NiCu2 (Immm) / r²SCAN / bulk elastic modulus 186 GPa